Computed values

| Crystal | Space group | System | Theory | Remark | Result |
|---|---|---|---|---|---|
| fluorinated wurtzite ZnO(10-10), with 11.9 F per nm² | - | surface O atom (bonded to H and 2 Zn; 1.7 Å below the adsorbate-free surface's top heavy atom) beside reacted HCOOH (split into CHO2 (on Zn) and H (on O)), coverage 0.75 per nm² | r2SCAN ΔSCF on r2SCAN+rVV10 geometries | its lab check passed, but had no case like this; the surface is metastable, as it has a lower form; other products may be lower | BE(O 1s) relative to E_vac of the surface prior to adsorption (single-line experimental calibration) 539.07 eV; O 1s binding energy shift relative to the substrate peak 1.89 eV; initial-state contribution to the substrate-referenced oxygen 1s binding-energy shift 0.70 eV; O 1s core-level shift from the substrate line (final-state part only) 1.19 eV |
| a-Al2O3 slab with 7.2 surface OH per nm² | - | inhibitor layer of aniline (bound by aniline + OH* → C6H6N* + H2O), 1.11 nm² cell | r2SCAN+rVV10 | this method missed its lab check on layers' densities and losses; one patch of a glass that a learned potential made; the full layer is unfavourable at 200 °C and 100 Pa; the slab has a lower form | differential adsorption reaction energy per molecule, 3.6 → 4.5 molecules/nm² (negative = exothermic) 0.59 eV; differential adsorption reaction energy per molecule, 4.5 → 5.4 molecules/nm² (negative = exothermic) 1.94 eV |
| Cu substituting for Co at the coincidence interface of Si-terminated CoSi2(111) with N-terminated WC-type TaN(0001) | - | one solute atom per 0.86 nm², matched at 7:12 surface cells, rotated by 10.9°, TaN strained by -2.2% and -2.2% | r2SCAN | not checked against measurements; an idealized interface, with no sites tried inside the TaN; a lower structure may exist; the clean interface may be only metastable | segregation energy at the most stable site, relative to a substitutional site in bulk CoSi2 (negative = favorable segregation) -0.20 eV |
| H2O on H-precovered Co(0001) at one monolayer, H in fcc hollows | - | coverage 1.19 per nm², intact | r2SCAN+rVV10 | not checked against measurements | binding energy to the surface (negative if bound) -0.16 eV |
| adsorbed HI on the hydroxylated (-111) surface of monoclinic HfO2, with 2.3 terminal and 2.3 bridging OH groups per nm² | - | coverage 0.76 per nm², intact | r2SCAN+rVV10 | at best metastable, as a reacted form is lower in r2SCAN+rVV10 | shortest I(adsorbate)-Hf(surface) bond length 3.34 angstrom; largest Δr(I–H) upon adsorption 0.018 angstrom |
| amorphous In-Ga-Zn oxide (In:Ga:Zn = 4:2:3) | - | Zn atom (bonded to 4 O at 1.89 to 2.07 Å), defect-free, quenched sample 2 | r2SCAN | such values missed their lab check; a learned potential made the glass | ⁶⁷Zn NMR quadrupolar coupling parameter C_Q 25.4 MHz; electric-field-gradient (EFG) asymmetry η 0.43 |
| α-gallium oxide | R-3c | Mo-for-Ga substitution, charge +3, no free-carrier scattering, averaged over directions | r2SCAN + T-matrix and Boltzmann transport | this method missed its lab check on dopants that give free carriers; the defect's scattering is probably a little low; the change in the bonds probably reaches beyond the atoms calculated | defect density required to reduce the lattice thermal conductivity by 10% at 300 K 4.6e+19 cm⁻³; defect density required to reduce the lattice thermal conductivity by 50% at 300 K 7.9e+20 cm⁻³ |
| β-Si3N4 | P63/m | interstitial O, net spin 1 μB at charge -1 and 0 μB at charge -2 | HSE06 | one charge is never the lowest (negative U) | trap level Et − Ev (-/2-) 2.39 eV; trap depth Ec − Et (-/2-) 3.38 eV |
| CCHO* → CCO* + H* on Ru(10-11) | - | - | harmonic transition-state theory on r2SCAN+rVV10//rev-vdW-DF2 | the same calculation in rev-vdW-DF2 missed its lab check on barriers | log10 kf(200 °C) in s⁻¹ 7.6; log10 kf(300 °C) in s⁻¹ 8.8; log10 kf(400 °C) in s⁻¹ 9.7; log10 of the backward rate constant in site⁻¹ s⁻¹ at 300 °C and unit coverages 4.1 |
| amorphous-phase InGaZnO4 | - | O atom (bonded to 1 Ga and 3 Zn at 1.84 to 2.14 Å), defect-free, quenched sample 3 | LAK on r2SCAN geometries | such values missed their lab check; a learned potential made the glass | ¹⁷O C_Q -3.71 MHz |
| amorphous Ga-Zn oxide (Ga:Zn = 5:1) | - | Ga atom (bonded to 4 O at 1.82 to 1.87 Å), defect-free, quenched sample 2 | LAK on r2SCAN geometries | such values missed their lab check; a learned potential made the glass | ⁷¹Ga quadrupole coupling constant (C_Q) 20.3 MHz |
| the gas-phase reaction ReCp(CO)2(NCMe) → ReCp(CO)(NCMe) + CO | - | NCMe: acetonitrile | ωB97M-V//PBE0-D3(BJ) | not checked against measurements; a ground state's spin is unsure | bond dissociation enthalpy at 298 K 268.9 kJ/mol; free energy change ΔG for the reaction at 298 K, 1 bar 222 kJ/mol; free energy change ΔG for the reaction at 500 K, 1 bar 189 kJ/mol; free energy change ΔG for the reaction at 700 K, 1 bar 157 kJ/mol |